First-principles data

RPBE//rev-vdW-DF2 predicts that the reaction Mo(C6H6)(CO)3* + O* → Mo(CO)3* + cyclo[CH(O)CHCHCHCHCH]* on Mo(110) (remark: only an estimate, as no saddle converged) has an activation barrier from reactants adsorbed at infinite separation of 3.62 eV. rev-vdW-DF2 gives the reaction MoO2Cl2* + H* → MoO2Cl* + HCl* on Mo/N-terminated β-Mo2N(001) (remark: this method missed its lab check; probably too high; only an estimate, as no saddle converged) an activation barrier from reactants adsorbed at infinite separation of 2.45 eV. rev-vdW-DF2 predicts that N2H4* + F* → NH2NH* + HF* on Ir(211) (remark: this method missed its lab check; the top lies below the separated reactants or products) has an activation barrier from reactants adsorbed at infinite separation of 0.27 eV. rev-vdW-DF2 gives the reaction CH3CH* + O* → CH2CH* + OH* on Rh(111) (remark: this method missed its lab check) an activation barrier from reactants adsorbed at infinite separation of 1.36 eV. RPBE//rev-vdW-DF2 gives *WOCl4 + *SiH3 → *WOCl3 + *SiH3Cl on Si-terminated tetragonal-phase WSi2(112) (remark: further bonds break past the saddle) an activation barrier from reactants adsorbed at infinite separation of 1.39 eV. optB88-vdW//rev-vdW-DF2 predicts that the reaction H2O* + O* → 2 OH* on Si-terminated MnP-type RhSi(011) (axes b < a < c) (remark: the same calculation in rev-vdW-DF2 missed its lab check; the barrier may be too low, as DFT didn't follow the whole path; a lower minimum lies just before the saddle; the top lies below the separated reactants or products) has an activation barrier from reactants adsorbed at infinite separation of -0.09 eV. RPBE//rev-vdW-DF2 gives conversion of surface-bound cyclo[C(CHCH)CHCHCHCH] to cyclo[C(CHC)CHCHCHCH] by O adatoms, with OH* as co-product, on Co(0001) (remark: close to its periodic image, so may depend on the cell's size) an activation barrier from reactants adsorbed at infinite separation of 1.35 eV. r2SCAN+rVV10//rev-vdW-DF2 predicts that CH3CH* + O* → CH2CH* + OH* on W(110) (remark: the same calculation in rev-vdW-DF2 missed its lab check) has an activation barrier from reactants adsorbed at infinite separation of 1.48 eV. rev-vdW-DF2 gives H2* + Cl* → HCl* + H* on NiAl (110), mixed Al–Ni terminated surface (remark: this method missed its lab check; DFT didn't follow the whole path) an activation barrier from reactants adsorbed at infinite separation of 0.84 eV. r2SCAN+rVV10//rev-vdW-DF2 gives the reaction Si3H8* + Br* → SiH3SiH2SiH2* + HBr* on Si-terminated Mo3Si(110) (remark: the same calculation in rev-vdW-DF2 missed its lab check) an activation barrier from reactants adsorbed at infinite separation of 1.05 eV. rev-vdW-DF2 predicts that Ni(CH2CHCH2)2* + O* → Ni(CH2CHCH2)(CH2CHCH)* + OH* on Ni(111) (remark: this method missed its lab check) has an activation barrier from reactants adsorbed at infinite separation of 1.07 eV. rev-vdW-DF2 gives CH2CH2OH* + O* → CHCH2OH* + OH* on Ru(0001) (remark: this method missed its lab check) an activation barrier from reactants adsorbed at infinite separation of 1.40 eV. optB88-vdW//rev-vdW-DF2 predicts that the reaction Ti(CH3CH(CH3)O)3N* + H* → Ti(CH3CH(CH3)O)2N* + CH3CH(CH3)OH* on N/Ti-terminated TiN(100) (remark: the same calculation in rev-vdW-DF2 missed its lab check; the saddle is only one stage's, and another may be higher; DFT didn't follow the whole path) has an activation barrier from reactants adsorbed at infinite separation of 1.31 eV. rev-vdW-DF2 predicts that the reaction NH3* + I* → NH2* + HI* on Hf/N-terminated HfN(100) (remark: this method missed its lab check; the program warned about an electronic state; a lower path, on which other bonds change too, may exist; freeing the products takes more than this barrier; a lower minimum lies just before the saddle; probably too high; only an estimate, as no saddle converged; a reactant or product has no intact minimum) has an activation barrier from reactants adsorbed at infinite separation of 2.01 eV. RPBE//rev-vdW-DF2 gives the reaction Sc(acac)2* + H* → Sc(acac)* + Hacac* on Sc/Si-terminated ScSi(010) (axes c < a < b) (Hacac: acetylacetone (enol), acac: acetylacetonate) (remark: the program warned about an electronic state; the saddle is only one stage's, and another may be higher; DFT didn't follow the whole path) an activation barrier from reactants adsorbed at infinite separation of 3.47 eV. rev-vdW-DF2 predicts that the TiBr4* + AlCl2* ⟶ AlBrCl2* + TiBr3* step at the Al-terminated γ-TiAl (110) slab (remark: this method missed its lab check) has an activation barrier from reactants adsorbed at infinite separation of 0.34 eV.